hybrid DFT (HSE06) run on Pd₂In₃ (space group P3̄m1, No. 164), uniaxial strain ε = +2.4% along [0001] finished: lowest zone-center optical phonon frequency (negative if imaginary) = 88.96 1/cm
HISS run on Ga7As6N (space group I-4m2) finished: calculated minimum direct band gap = 1.255 eV
HSE06+D3(BJ) run on Pt₂S₂SeTe (space group Pm, No. 6), [010], [100] shear strain component = +2.25% finished: density of states N(E) averaged over approximately EF ± 0.2 eV = 0.116 states/eV per atom, strain energy = 2.020 meV/atom, shear stress τ = 1.518 GPa
SCAN run on Mg3Pt2Au (space group P4/mmm), +0.75% biaxial strain in the (110) plane finished: density of states N(E) averaged over approximately EF ± 0.2 eV = 0.226 states/eV per atom